{"formula": "Bi2Sr5Se2S6", "sg": "P-3m1", "xc": "r²SCAN+rVV10", "G [GPa]": 27, "E-modulus [GPa]": 68}
{"formula": "Ta2TiB2", "sg": "P4/mbm", "xc": "r2SCAN", "G [GPa]": 178, "E-modulus [GPa]": 431}
{"formula": "α-Ta5Si3", "sg": "I4/mcm", "xc": "r2SCAN", "G [GPa]": 146, "E-modulus [GPa]": 362}
{"formula": "Nb3SiC", "sg": "Cmcm", "xc": "r2SCAN", "G [GPa]": 124, "E-modulus [GPa]": 316}